- In2AlBP4 [I-42m]: r2SCAN average volume per atom 20.3 Å³/atom
- K2TlCl3 [Immm], +1.5% biaxial strain in the (100) plane: PBEsol average volume per atom 31.4 Å³/atom